Computed values

Q: What does LC-ωPBE-D3(BJ)/SMD//B3LYP-D4 give for Cd-Se bond breaking by acid hydrolysis (H<sub>3</sub>O⁺, aqueous) in the Cd(OH)(H<sub>2</sub>O)<sub>2</sub>-SeH cluster model of CdSe (3 further explicit waters, etchant at 1 mol/L, hydrolysis) (remark: this method missed its lab check; a structure keeps a stray imaginary mode; the metal has fewer neighbors than in many solids, so may react far more easily than its film; the metal may hold too few waters; ωB97M-V's barriers on metals are below measured ones)?
A: The Gibbs energy barrier at 25 °C (largest rise from the reactants or any minimum reached first) is 48.9 kJ/mol and the log10 of the Eyring rate per bond in s⁻¹ (25 °C, 1 mol/L of etchant) is 4.2.

Q: What does optB86b-vdW give for a 6-layer stack of WSe2 in AbA BcB CaC AbA CaC BcB stacking (sites lettered from the bottom, anions in capitals) (remark: not checked against measurements)?
A: The mean electrostatic potential at layer 2's atoms minus layer 1's (from the bottom) is -41.0 mV, the mean electrostatic potential at layer 3's atoms minus layer 2's (from the bottom) is -50.7 mV, the mean electrostatic potential at layer 4's atoms minus layer 3's (from the bottom) is -48.8 mV, the mean electrostatic potential at layer 5's atoms minus layer 4's (from the bottom) is 48.9 mV and the mean electrostatic potential at layer 6's atoms minus layer 5's (from the bottom) is 41.0 mV.

Task: estimate the DD-r²SCAN result for the strontium–titanium complex (SrZr–TiZr) in baddeleyite (O<sub>2</sub>Zr) (in its lowest form at each charge) (remark: the pair may not be bound; not checked against measurements).
Answer: transition level above valence band (-2/-3) 4.72 eV, pressure coefficient of the transition level's height above the valence band (-2/-3) 22 meV/GPa and pressure coefficient of the transition level's depth below the conduction band (-2/-3) -20 meV/GPa

Q: What does PBEsol ΔSCF on r²SCAN+rVV10 geometries give for an F atom (in F4Mo; bonded to Mo, and to Ga of the surface) of the adsorbed product of the step O-H* + O-MoF5* → (O)2MoF4* + HF (earlier: MoF6 binds at O-H and loses F as HF) on amorphous InGaZnO<sub>4</sub> bearing 6.9 OH groups per square nanometer (coverage 0.86 per nm²) (remark: not checked against measurements; one small patch, and a learned potential made the glass; the surface is metastable, as it has a lower form; the product may have lower forms)?
A: The core-level F 1s binding-energy shift (relative to F bonded to Mo in gaseous MoF6) is -2.85 eV.